Within HSE06@PBE, PtHfSi (space group F-43m) (uniaxially strained by +1% along [001]) is found to have a calculated band gap Eg of 1.45 eV.